With ωB97M-V/C-PCM//B3LYP-D4, we obtain for aqueous-phase scission of the silicon–germanium bond in SiH2(GeH3)-GeH3 (a molecular model for SiGe) by HF (4 added explicit waters, c(etchant) = 1 mol/L, along the associative path) (remark: this method missed its lab check) a Gibbs free energy of the reactant complex relative to the separated reactants at 25 °C of 42.0 kJ mol⁻¹, a relative Gibbs free energy of TS1 (Si-F bond forming and 2 H transfers, 25 °C, separated reactants set to zero) of 83.6 kJ mol⁻¹, a relative Gibbs energy of intermediate 1 (adduct, 25 °C, separated reactants = 0) of 81.6 kJ mol⁻¹ and a G_rel of the product complex (25 °C, reference: infinitely separated reactants) of -32.1 kJ mol⁻¹.
With DLPNO-CCSD(T)/CBS//B3LYP-D4 plus ωB97M-V/SMD solvation, we obtain for the Si-O hydrolysis step in acidic wet etching of SiO2 (modeled by the Si(OSiH3)(OH)2-OH cluster) with aqueous H3O⁺ (3 added explicit waters, c(etchant) = 1 mol/L, along the associative path) (remark: this method missed its lab check; probably too high, as the hydronium must stay beside the bond) a Gibbs free energy of the reactant complex relative to the separated reactants at 25 °C of 30.6 kJ mol⁻¹, a Gibbs free energy of the first transition state (Si-O bond formation and H transfer) relative to the separated reactants at 25 °C of 76.9 kJ mol⁻¹, a relative Gibbs energy of the intermediate adduct (25 °C, separated reactants taken as zero) of 63.9 kJ mol⁻¹, a ΔG(TS2, Si–O cleavage + H transfer) vs. separated reactants at 25 °C of 76.6 kJ mol⁻¹ and a G_rel of the product complex (25 °C, reference: infinitely separated reactants) of 31.9 kJ mol⁻¹.
Calculations on the cleavage of the Si–N bond by aqueous HF2⁻ in the SiF3-NHSi(CH3)3 cluster model of SiCN (3 added explicit waters, c(etchant) = 1 mol/L, along the associative path) with LC-ωPBE-D3(BJ)/SMD//B3LYP-D4 (remark: this method missed its lab check) yield a Gibbs free energy of the reactant complex relative to the separated reactants at 25 °C of 34.7 kJ mol⁻¹, a relative Gibbs energy of intermediate 1 (adduct, 25 °C, separated reactants = 0) of -6.4 kJ mol⁻¹, a G_rel of the 2nd TS (2 H transfers, T = 25 °C, zero at isolated reactants) of 6.8 kJ mol⁻¹, a free energy of intermediate 2 (an adduct) with respect to the isolated reactants at 25 °C of -13.7 kJ mol⁻¹, a Gibbs energy ΔG of transition state 3 (silicon–oxygen bond formation) at 25 °C with respect to the reactants at infinite separation of -9.5 kJ mol⁻¹ and a Gibbs free energy of the third intermediate (adduct) relative to the separated reactants at 25 °C of -44.3 kJ mol⁻¹.
Calculations on aqueous H2O2 with HF oxidizing the Ge-Ge bond of the germanium model cluster GeH2(OH)-GeH3 (stepwise oxidation mechanism, with 3 additional explicit waters, etchant as a preformed complex at 1 M) with r²SCAN-D4/SMD//B3LYP-D4 (remark: this method missed its lab check) yield a Gibbs free energy of the reactant complex relative to the separated reactants at 25 °C of 12.5 kJ mol⁻¹, a relative Gibbs energy of the intermediate adduct (25 °C, separated reactants taken as zero) of 23.9 kJ mol⁻¹, a Gibbs energy of the second transition state relative to the separated reactants (Ge-F forms, Ge-O forms, Ge-Ge breaks, O-O breaks and H transfer, 25 °C) of 74.1 kJ/mol and a G_rel of the product complex (25 °C, reference: infinitely separated reactants) of -363.1 kJ mol⁻¹.
Calculations on the aqueous cleavage of the Si-N bond of Si(OSi(OH)3)(OH)2-NHSiH3 (a cluster model of nitride with silica on it) by HO2⁻ (keeping its O-O bond) (3 further explicit waters, etchant at 1 mol/L, associative path) with ωB97M-V/C-PCM//B3LYP-D4 (remark: this method missed its lab check) yield a Gibbs free energy of the reactant complex relative to the separated reactants at 25 °C of -29.2 kJ mol⁻¹, an activation free energy from the separated reactants to the first transition state (Si–O bond formation) at 25 °C of -0.1 kJ mol⁻¹, a relative Gibbs energy of intermediate 1 (adduct, 25 °C, separated reactants = 0) of -17.4 kJ mol⁻¹, a Gibbs free energy change from the isolated reactants to the second transition state (hydrogen transfer) at 25 °C of 13.4 kJ mol⁻¹, a free energy of intermediate 2 (an adduct) with respect to the isolated reactants at 25 °C of -9.6 kJ mol⁻¹ and a Gibbs free energy change from the isolated reactants to transition state 3 (silicon–nitrogen bond scission) at 25 °C of -6.2 kJ mol⁻¹.
Calculations on HF-mediated Si–N bond cleavage in the Si(OH)3-NHSiH3 cluster model of SiN_x in water (1 further explicit water, etchant at 1 mol/L, associative path) with ωB97M-V/C-PCM//B3LYP-D4 (remark: this method missed its lab check) yield a Gibbs free energy of the reactant complex relative to the separated reactants at 25 °C of 23.3 kJ mol⁻¹, an activation free energy from the separated reactants to the first transition state (Si–F bond formation) at 25 °C of 65.5 kJ mol⁻¹, a relative Gibbs energy of the intermediate adduct (25 °C, separated reactants taken as zero) of -14.8 kJ mol⁻¹, a Gibbs free energy of TS2 (Si–N bond cleavage) relative to the separated reactants at 25 °C of -14.8 kJ mol⁻¹ and a G_rel of the product complex (25 °C, reference: infinitely separated reactants) of -37.4 kJ mol⁻¹.
With LC-ωPBE-D3(BJ)/SMD//B3LYP-D4, we obtain for the aqueous cleavage of the In-N bond of InF2(H2O)-NHIn(OH)2(H2O) (a cluster model of InN) by H2O2 (keeping its O-O bond) (3 further explicit waters, etchant at 1 mol/L, a path on which the metal first binds the new group) (remark: this method missed its lab check; includes the metal's uptake of water; the metal may hold too few waters; forms with a further bridge, which can be much lower, were left out) a Gibbs free energy of the reactant complex relative to the separated reactants at 25 °C of -41.4 kJ mol⁻¹, an activation free energy from the separated reactants to the first transition state (In–O bond formation) at 25 °C of -14.5 kJ mol⁻¹, a relative Gibbs energy ΔG of the intermediate (bond uncleaved, incoming non-water group bound to the metal, 25 °C, separated reactants as zero) of -37.1 kJ mol⁻¹, a Gibbs free energy of TS2 (In–N bond cleavage with 2 H transfers) relative to the separated reactants at 25 °C of 30.9 kJ mol⁻¹ and a G_rel of the product complex (25 °C, reference: infinitely separated reactants) of -51.2 kJ mol⁻¹.
Calculations on Si–O bond cleavage in SiF3-OHf(OH)3 (hafnium silicate cluster model) by HF in aqueous solution (3 added explicit waters, c(etchant) = 1 mol/L, along the associative path) with r²SCAN-D4/SMD//B3LYP-D4 (remark: this method missed its lab check; includes the metal's uptake of water; the metal may hold too few waters; forms with a further bridge, which can be much lower, were left out) yield a Gibbs free energy of the reactant complex relative to the separated reactants at 25 °C of -55.4 kJ mol⁻¹, an activation free energy from the separated reactants to the first transition state (Si–F bond formation) at 25 °C of -45.0 kJ mol⁻¹, a relative Gibbs energy of intermediate 1 (adduct, 25 °C, separated reactants = 0) of -66.9 kJ mol⁻¹, a G_rel of the 2nd TS (2 H transfers, T = 25 °C, zero at isolated reactants) of -32.9 kJ mol⁻¹, a free energy of intermediate 2 (an adduct) with respect to the isolated reactants at 25 °C of -44.3 kJ mol⁻¹ and a Gibbs energy ΔG of transition state 3 (silicon–oxygen bond formation) at 25 °C with respect to the reactants at infinite separation of -29.0 kJ mol⁻¹.
With ωB97M-V/C-PCM//B3LYP-D4, we obtain for Si-O scission of Si(CF3)(OH)2-OSiH3 by HF2⁻ in water, modelling a low-k film or a silane-derived monolayer (3 added explicit waters, c(etchant) = 1 mol/L, along the associative path) (remark: this method missed its lab check) a Gibbs free energy of the reactant complex relative to the separated reactants at 25 °C of 1.6 kJ mol⁻¹, an activation free energy from the separated reactants to the first transition state (Si–F bond formation) at 25 °C of 10.7 kJ mol⁻¹, a relative Gibbs energy of intermediate 1 (adduct, 25 °C, separated reactants = 0) of -12.6 kJ mol⁻¹, a free energy of intermediate 2 (an adduct) with respect to the isolated reactants at 25 °C of 16.8 kJ mol⁻¹, a Gibbs free energy change from the isolated reactants to transition state 3 (silicon–oxygen bond scission) at 25 °C of 19.6 kJ mol⁻¹ and a G_rel of the product complex (25 °C, reference: infinitely separated reactants) of -25.2 kJ mol⁻¹.
With PBE0-D3(BJ)/SMD//B3LYP-D4, we obtain for the reaction in which aqueous F⁻ cleaves the Si-H bond of SiH2(OH)-H (3 added explicit waters, c(etchant) = 1 mol/L, along the associative path) (remark: this method missed its lab check) a Gibbs free energy of the reactant complex relative to the separated reactants at 25 °C of 16.1 kJ mol⁻¹, an activation free energy from the separated reactants to the first transition state (Si–F bond formation) at 25 °C of 44.6 kJ mol⁻¹, a relative Gibbs energy of intermediate 1 (adduct, 25 °C, separated reactants = 0) of 31.4 kJ mol⁻¹, a ΔG of the second intermediate vs. separated reactants (bond broken, new group bound to the center, 25 °C) of 76.3 kJ mol⁻¹, a ΔG(TS3, H transfer) vs. separated reactants at 25 °C of 86.5 kJ mol⁻¹ and a G_rel of the product complex (25 °C, reference: infinitely separated reactants) of -41.3 kJ mol⁻¹.
With PBE0-D3(BJ)/SMD//B3LYP-D4, we obtain for the aqueous cleavage of the Si-C bond of SiH-CH2 at a corner of the cage Si4(CH2)6, whose other corners bear H (a cluster model of SiC) by water (3 additional explicit water molecules, pure water, associative mechanism) (remark: this method missed its lab check) a Gibbs free energy of the reactant complex relative to the separated reactants at 25 °C of 20.3 kJ mol⁻¹, a relative Gibbs energy of the intermediate adduct (25 °C, separated reactants taken as zero) of 179.4 kJ mol⁻¹, a ΔG of TS2 vs. separated reactants (Si–C cleavage + H transfer, 25 °C) of 215.8 kJ mol⁻¹ and a G_rel of the product complex (25 °C, reference: infinitely separated reactants) of -40.0 kJ mol⁻¹.
With r²SCAN-D4/SMD//B3LYP-D4, we obtain for Si–Si bond cleavage in the silicon cluster model SiH(SiH3)(OH)-SiH3 by HF and H3O⁺ in aqueous solution (extra explicit H2O: 3, etchant: 1 mol/L, preassociated, mechanism: associative) (remark: this method missed its lab check) a Gibbs free energy of the reactant complex relative to the separated reactants at 25 °C of 22.9 kJ mol⁻¹, a Gibbs free energy of the first transition state (Si-F bond formation and H transfer) relative to the separated reactants at 25 °C of 79.1 kJ mol⁻¹, a relative Gibbs energy of intermediate 1 (adduct, 25 °C, separated reactants = 0) of 64.9 kJ mol⁻¹, a free energy of intermediate 2 (an adduct) with respect to the isolated reactants at 25 °C of 30.7 kJ mol⁻¹, a Gibbs energy of the third transition state relative to the separated reactants (Si-Si breaks and 2 H transfers, 25 °C) of 110.8 kJ/mol and a G_rel of the product complex (25 °C, reference: infinitely separated reactants) of -83.6 kJ mol⁻¹.
With PBE0-D3(BJ)/SMD//B3LYP-D4, we obtain for H3PO4-mediated Si–N bond hydrolysis in Si(OH)3–N(CH3)SiH3 (SiCN cluster model) in water (3 added explicit waters, c(etchant) = 1 mol/L, along the associative path) (remark: this method missed its lab check) a Gibbs free energy of the reactant complex relative to the separated reactants at 25 °C of 5.8 kJ mol⁻¹, an activation free energy from the separated reactants to the first transition state (Si–O bond formation) at 25 °C of 33.9 kJ mol⁻¹, a relative Gibbs energy of intermediate 1 (adduct, 25 °C, separated reactants = 0) of 22.6 kJ mol⁻¹, a free energy of intermediate 2 (an adduct) with respect to the isolated reactants at 25 °C of 20.9 kJ mol⁻¹ and a G_rel of the product complex (25 °C, reference: infinitely separated reactants) of -57.7 kJ mol⁻¹.
Calculations on the aqueous reaction of water with the SiGe model cluster Si(OH)2F-GeH3 that breaks the Si–Ge bond (3 additional explicit water molecules, pure water, associative mechanism) with ωB97M-V/SMD//B3LYP-D4 (remark: this method missed its lab check) yield a Gibbs free energy of the reactant complex relative to the separated reactants at 25 °C of 9.2 kJ mol⁻¹, a relative Gibbs free energy of TS1 (Si-O bond forming and 2 H transfers, 25 °C, separated reactants set to zero) of 64.4 kJ mol⁻¹, a relative Gibbs energy of intermediate 1 (adduct, 25 °C, separated reactants = 0) of 52.2 kJ mol⁻¹, a Gibbs free energy of TS2 (Si–Ge bond cleavage) relative to the separated reactants at 25 °C of 70.9 kJ mol⁻¹, a ΔG of the second intermediate vs. separated reactants (bond broken, new group bound to the center, 25 °C) of 43.9 kJ mol⁻¹ and a ΔG(TS3, H transfer) vs. separated reactants at 25 °C of 48.7 kJ mol⁻¹.
Calculations on the NH3-assisted Si(NH2)2(OH)-N(SiH3)2 + H2O reaction (aqueous Si–N cleavage, silicon nitride cluster model) (3 added explicit waters, c(etchant) = 1 mol/L, along the associative path) with PBE0-D3(BJ)/SMD//B3LYP-D4 (remark: this method missed its lab check) yield a Gibbs free energy of the reactant complex relative to the separated reactants at 25 °C of 12.4 kJ mol⁻¹, a relative Gibbs free energy of TS1 (Si-O bond forming and 2 H transfers, 25 °C, separated reactants set to zero) of 51.5 kJ mol⁻¹, a relative Gibbs energy of the intermediate adduct (25 °C, separated reactants taken as zero) of 8.3 kJ mol⁻¹, a Gibbs free energy of TS2 (Si–N bond cleavage) relative to the separated reactants at 25 °C of 66.4 kJ mol⁻¹ and a G_rel of the product complex (25 °C, reference: infinitely separated reactants) of -18.3 kJ mol⁻¹.
With ωB97M-V/SMD//B3LYP-D4, we obtain for the aqueous cleavage of the Si-O bond of SiF3-OAl(OH)2(H2O) (a cluster model of a silicate of Al) by OH⁻ (3 further explicit waters, etchant at 1 mol/L, associative path) (remark: this method missed its lab check; includes the metal's uptake of water; the metal may hold too few waters; forms with a further bridge, which can be much lower, were left out) a Gibbs free energy of the reactant complex relative to the separated reactants at 25 °C of -73.3 kJ mol⁻¹, an activation free energy from the separated reactants to the first transition state (Si–O bond formation) at 25 °C of -60.4 kJ mol⁻¹, a relative Gibbs energy of intermediate 1 (adduct, 25 °C, separated reactants = 0) of -64.9 kJ mol⁻¹, a G_rel of the 2nd TS (2 H transfers, T = 25 °C, zero at isolated reactants) of -50.0 kJ mol⁻¹, a free energy of intermediate 2 (an adduct) with respect to the isolated reactants at 25 °C of -73.8 kJ mol⁻¹ and a ΔG(TS3, H transfer) vs. separated reactants at 25 °C of -61.5 kJ mol⁻¹.
Calculations on HF2⁻-mediated Si–N bond breaking in the SiF3-N(SiH3)2 cluster model of silicon nitride in water (1 further explicit water, etchant at 1 mol/L, associative path) with ωB97M-V/C-PCM//B3LYP-D4 (remark: this method missed its lab check; with so few waters the separated reactants lie too high, so the etchant seems too reactive) yield a Gibbs free energy of the reactant complex relative to the separated reactants at 25 °C of 33.7 kJ mol⁻¹, a relative Gibbs energy of intermediate 1 (adduct, 25 °C, separated reactants = 0) of -25.8 kJ mol⁻¹, a relative Gibbs energy of TS2 at 25 °C (forming Si–O bond, 2 H transfers, separated reactants = 0) of 22.0 kJ mol⁻¹, a free energy of intermediate 2 (an adduct) with respect to the isolated reactants at 25 °C of -31.5 kJ mol⁻¹, a Gibbs free energy change from the isolated reactants to transition state 3 (silicon–nitrogen bond scission) at 25 °C of -31.4 kJ mol⁻¹ and a G_rel of the product complex (25 °C, reference: infinitely separated reactants) of -66.9 kJ mol⁻¹.
With ωB97M-V/SMD//B3LYP-D4, we obtain for the aqueous cleavage of the Si-Ge bond of Si(OH)3-GeH3 (a cluster model of SiGe) by acid hydrolysis with H3O⁺ (3 further explicit waters, etchant at 1 mol/L, associative path) (remark: this method missed its lab check; probably too high, as the hydronium must stay beside the bond) a Gibbs free energy of the reactant complex relative to the separated reactants at 25 °C of 30.2 kJ mol⁻¹, an activation free energy from the separated reactants to the first transition state (Si–O bond formation) at 25 °C of 80.1 kJ mol⁻¹, a relative Gibbs energy of intermediate 1 (adduct, 25 °C, separated reactants = 0) of 78.7 kJ mol⁻¹, a ΔG(TS2, Si–Ge cleavage + H transfer) vs. separated reactants at 25 °C of 124.5 kJ mol⁻¹, a ΔG of the second intermediate vs. separated reactants (bond broken, new group bound to the center, 25 °C) of 109.6 kJ mol⁻¹ and a G_rel of the product complex (25 °C, reference: infinitely separated reactants) of -52.3 kJ mol⁻¹.
Calculations on the aqueous oxidation of the Ga-P bond of Ga(OH)2(H2O)-PH2 (a cluster model of GaP) by H2O2 (6 further explicit waters, etchant at 1 mol/L, multistep oxidation) with ωB97M-V/C-PCM//B3LYP-D4 (remark: this method missed its lab check; includes the metal's uptake of water; the metal may hold too few waters) yield a Gibbs free energy of the reactant complex relative to the separated reactants at 25 °C of -15.0 kJ mol⁻¹, an activation free energy from the separated reactants to the first transition state (Ga–O bond formation) at 25 °C of 45.3 kJ mol⁻¹, a ΔG of the first intermediate (bond unbroken, new non-aqua ligand on the metal) vs. separated reactants at 25 °C of -15.8 kJ mol⁻¹, a Gibbs free energy change from the isolated reactants to the second transition state (hydrogen transfer) at 25 °C of 57.7 kJ mol⁻¹, a Gibbs free energy of the second intermediate (bond intact, new non-water ligand on the metal) relative to the separated reactants at 25 °C of -0.9 kJ mol⁻¹ and a G_rel of the product complex (25 °C, reference: infinitely separated reactants) of -365.3 kJ mol⁻¹.
With PBE0-D3(BJ)/SMD//B3LYP-D4, we obtain for the Sn–O bond-breaking reaction in the etching of SnO2 by aqueous HF2⁻ with NH4⁺, modeled by the Sn(OH)3-OSn(OH)3 cluster (explicit solvation by 3 extra waters, 1 molar etchant in preassociated form, bond from metal to entering group formed first) (remark: this method missed its lab check; includes the metal's uptake of water; the metal may hold too few waters; forms with a further bridge, which can be much lower, were left out) a Gibbs free energy of the reactant complex relative to the separated reactants at 25 °C of -76.1 kJ mol⁻¹, a Gibbs free energy of the first transition state (Sn-F bond formation and H transfer) relative to the separated reactants at 25 °C of -57.8 kJ mol⁻¹, a ΔG of the first intermediate (bond unbroken, new non-aqua ligand on the metal) vs. separated reactants at 25 °C of -107.7 kJ mol⁻¹, a ΔG‡(TS2) with respect to the separated reactants for Sn–F bond formation at 25 °C of -70.9 kJ mol⁻¹, a Gibbs free energy of the second intermediate (bond intact, new non-water ligand on the metal) relative to the separated reactants at 25 °C of -126.3 kJ mol⁻¹ and a Gibbs free energy change from the isolated reactants to transition state 3 (tin–oxygen bond scission) at 25 °C of -79.3 kJ mol⁻¹.
With ωB97M-V/C-PCM//B3LYP-D4, we obtain for aqueous-phase Si–H scission by OH⁻ in the Si(SiH3)3-H cluster model of Si (1 further explicit water, etchant at 1 mol/L, associative path) (remark: this method missed its lab check; with so few waters the separated reactants lie too high, so the etchant seems too reactive) a Gibbs free energy of the reactant complex relative to the separated reactants at 25 °C of 33.2 kJ mol⁻¹, an activation free energy from the separated reactants to the first transition state (Si–O bond formation) at 25 °C of 16.4 kJ mol⁻¹, a relative Gibbs energy of the intermediate adduct (25 °C, separated reactants taken as zero) of -13.5 kJ mol⁻¹, a relative Gibbs energy of TS2 (Si-H cleavage and H transfer, 25 °C, separated reactants = 0) of 32.1 kJ mol⁻¹ and a G_rel of the product complex (25 °C, reference: infinitely separated reactants) of -72.7 kJ mol⁻¹.
With LC-ωPBE-D3(BJ)/SMD//B3LYP-D4, we obtain for the aqueous oxidation of the Si-Ge bond of SiH2(OH)-GeH3 (a cluster model of SiGe) by H2O2 with HF (3 further explicit waters, etchant at 1 mol/L, its parts already together, multistep oxidation) (remark: this method missed its lab check) a Gibbs free energy of the reactant complex relative to the separated reactants at 25 °C of 16.7 kJ mol⁻¹, a relative Gibbs free energy of TS1 (Si-O bond forming and 5 H transfers, 25 °C, separated reactants set to zero) of 54.9 kJ mol⁻¹, a relative Gibbs energy of the intermediate adduct (25 °C, separated reactants taken as zero) of 32.6 kJ mol⁻¹, a Gibbs free energy of TS2 relative to separated reactants (Ge–O formation, Si–Ge cleavage, O–O cleavage and 3 H transfers, 25 °C) of 103.1 kJ mol⁻¹ and a G_rel of the product complex (25 °C, reference: infinitely separated reactants) of -447.5 kJ mol⁻¹.
Calculations on the aqueous reaction of water with the TiO2 model cluster Ti(OH)3-OTi(OH)3 that breaks the Ti–O bond (1 M etchant, no further explicit water, hydrolysis) with LC-ωPBE-D3(BJ)/SMD//B3LYP-D4 (remark: this method missed its lab check; includes the metal's uptake of water; the metal may hold too few waters; forms with a further bridge, which can be much lower, were left out) yield a Gibbs free energy of the reactant complex relative to the separated reactants at 25 °C of 4.1 kJ mol⁻¹, a transition-state Gibbs energy with respect to the separated reactants (Ti–O scission, 25 °C) of 48.7 kJ mol⁻¹ and a G_rel of the product complex (25 °C, reference: infinitely separated reactants) of 34.5 kJ mol⁻¹.
With ωB97M-V/SMD//B3LYP-D4, we obtain for the aqueous cleavage of the Si-O bond of Si(OH)3-OC2H5 (a cluster model of deposited SiO2) by HF (3 further explicit waters, etchant at 1 mol/L, associative path) (remark: this method missed its lab check) a Gibbs free energy of the reactant complex relative to the separated reactants at 25 °C of 16.0 kJ mol⁻¹, an activation free energy from the separated reactants to the first transition state (Si–F bond formation) at 25 °C of 65.4 kJ mol⁻¹, a relative Gibbs energy of intermediate 1 (adduct, 25 °C, separated reactants = 0) of 50.3 kJ mol⁻¹, a free energy of intermediate 2 (an adduct) with respect to the isolated reactants at 25 °C of 17.9 kJ mol⁻¹, a Gibbs free energy change from the isolated reactants to transition state 3 (silicon–oxygen bond scission) at 25 °C of 20.7 kJ mol⁻¹ and a G_rel of the product complex (25 °C, reference: infinitely separated reactants) of -5.9 kJ mol⁻¹.
Calculations on the breaking of the In-O bond by aqueous F⁻ in indium silicate modeled as the cluster In(OH)2(H2O)-OSi(OH)3 (pathway with the entering group first bound to the metal, at 1 M etchant with 3 more explicit waters) with ωB97M-V/SMD//B3LYP-D4 (remark: this method missed its lab check; includes the metal's uptake of water; the metal may hold too few waters; forms with a further bridge, which can be much lower, were left out) yield a Gibbs free energy of the reactant complex relative to the separated reactants at 25 °C of -22.0 kJ mol⁻¹, an activation free energy from the separated reactants to the first transition state (In–F bond formation) at 25 °C of -8.4 kJ mol⁻¹, a G_rel of the 2nd TS (2 H transfers, T = 25 °C, zero at isolated reactants) of -2.8 kJ mol⁻¹ and a Gibbs free energy change from the isolated reactants to transition state 3 (indium–oxygen bond scission) at 25 °C of -5.9 kJ mol⁻¹.
With LC-ωPBE-D3(BJ)/SMD//B3LYP-D4, we obtain for the aqueous cleavage of the Ge-O bond of Ge(GeH3)3-OH (a cluster model of germanium) by water (3 further explicit waters, in pure water, associative path) (remark: this method missed its lab check) a Gibbs free energy of the reactant complex relative to the separated reactants at 25 °C of 10.4 kJ mol⁻¹, a relative Gibbs energy of the intermediate adduct (25 °C, separated reactants taken as zero) of 108.3 kJ mol⁻¹ and a G_rel of the product complex (25 °C, reference: infinitely separated reactants) of 12.0 kJ mol⁻¹.
Calculations on aqueous-phase scission of the silicon–oxygen bond in Si(OH)3-OSi(OH)3 (a molecular model for SiO2) by H3PO4 (2 added explicit waters, c(etchant) = 1 mol/L, along the associative path) with ωB97M-V/C-PCM//B3LYP-D4 (remark: this method missed its lab check) yield a Gibbs free energy of the reactant complex relative to the separated reactants at 25 °C of -3.8 kJ mol⁻¹, an activation free energy from the separated reactants to the first transition state (Si–O bond formation) at 25 °C of 27.8 kJ mol⁻¹, a relative Gibbs energy of intermediate 1 (adduct, 25 °C, separated reactants = 0) of 27.7 kJ mol⁻¹, a Gibbs free energy change from the isolated reactants to the second transition state (hydrogen transfer) at 25 °C of 62.4 kJ mol⁻¹, a free energy of intermediate 2 (an adduct) with respect to the isolated reactants at 25 °C of 46.6 kJ mol⁻¹ and a Gibbs free energy change from the isolated reactants to transition state 3 (silicon–oxygen bond scission) at 25 °C of 63.7 kJ mol⁻¹.
With ωB97M-V/SMD//B3LYP-D4, we obtain for the cleavage of the Ge–O bond by aqueous OH⁻ in the Ge(OH)3-OGe(OH)3 cluster model of GeO2 (4 added explicit waters, c(etchant) = 1 mol/L, along the associative path) (remark: this method missed its lab check) a Gibbs free energy of the reactant complex relative to the separated reactants at 25 °C of -25.1 kJ mol⁻¹, a Gibbs free energy of the first transition state (Ge-O bond formation and H transfer) relative to the separated reactants at 25 °C of -13.6 kJ mol⁻¹, a relative Gibbs energy of the intermediate adduct (25 °C, separated reactants taken as zero) of -36.7 kJ mol⁻¹, a Gibbs free energy of TS2 (Ge–O bond cleavage) relative to the separated reactants at 25 °C of -1.3 kJ mol⁻¹ and a G_rel of the product complex (25 °C, reference: infinitely separated reactants) of -24.9 kJ mol⁻¹.
Calculations on the aqueous cleavage of the Ga-N bond of GaF2(H2O)-NHGa(OH)2(H2O) (a cluster model of GaN) by HCl (3 further explicit waters, etchant at 1 mol/L, its parts already together, a path on which the metal first binds the new group) with ωB97M-V/C-PCM//B3LYP-D4 (remark: this method missed its lab check; includes the metal's uptake of water; the metal may hold too few waters; forms with a further bridge, which can be much lower, were left out) yield a Gibbs free energy of the reactant complex relative to the separated reactants at 25 °C of -56.4 kJ mol⁻¹, an activation free energy from the separated reactants to the first transition state (Ga–Cl bond formation) at 25 °C of -25.7 kJ mol⁻¹, a relative Gibbs energy ΔG of the intermediate (bond uncleaved, incoming non-water group bound to the metal, 25 °C, separated reactants as zero) of -46.7 kJ mol⁻¹, a ΔG(TS2, Ga–N cleavage + H transfer) vs. separated reactants at 25 °C of 1.1 kJ mol⁻¹ and a G_rel of the product complex (25 °C, reference: infinitely separated reactants) of -66.0 kJ mol⁻¹.
Calculations on Si-C bond scission in Si(OSiH3)2(OH)-CH3 (low-k SiCOH cluster model) by aqueous F⁻ in the presence of NH4⁺ (3 extra explicit H2O, [preassociated etchant] = 1 M, direct route, no adduct) with r²SCAN-D4/SMD//B3LYP-D4 (remark: this method missed its lab check) yield a Gibbs free energy of the reactant complex relative to the separated reactants at 25 °C of 13.9 kJ mol⁻¹, a G_rel(TS) referenced to separated reactants, Si-F bond making, Si-C bond breaking plus H transfer, 25 °C of 164.4 kJ mol⁻¹ and a G_rel of the product complex (25 °C, reference: infinitely separated reactants) of -68.5 kJ mol⁻¹.
Calculations on the SiF2-Si bond along an edge of a ten-atom silicon cage with H caps, as on Si(100), under aqueous H2O2/HF oxidation (stepwise oxidation mechanism, with 3 additional explicit waters, etchant as a preformed complex at 1 M) with ωB97M-V/SMD//B3LYP-D4 (remark: this method missed its lab check) yield a Gibbs free energy of the reactant complex relative to the separated reactants at 25 °C of 26.8 kJ mol⁻¹, a relative Gibbs energy of the intermediate adduct (25 °C, separated reactants taken as zero) of 39.4 kJ mol⁻¹, a G_rel of TS2 (Si–O formation + Si–Si scission + O–O scission + H transfer, 25 °C, zero at isolated reactants) of 58.6 kJ mol⁻¹ and a G_rel of the product complex (25 °C, reference: infinitely separated reactants) of -515.9 kJ mol⁻¹.
With LC-ωPBE-D3(BJ)/SMD//B3LYP-D4, we obtain for the aqueous cleavage of the Si-O bond of Si(OSiH3)2(CH3)-OSiH3 (a cluster model of a low-k organosilicate) by water (helped by acetic acid) (3 added explicit waters, c(etchant) = 1 mol/L, along the associative path) (remark: this method missed its lab check) a Gibbs free energy of the reactant complex relative to the separated reactants at 25 °C of 22.8 kJ mol⁻¹, a relative Gibbs energy of the intermediate adduct (25 °C, separated reactants taken as zero) of 76.6 kJ mol⁻¹, a Gibbs free energy of TS2 (Si–O bond cleavage with 2 H transfers) relative to the separated reactants at 25 °C of 91.7 kJ mol⁻¹ and a G_rel of the product complex (25 °C, reference: infinitely separated reactants) of 27.4 kJ mol⁻¹.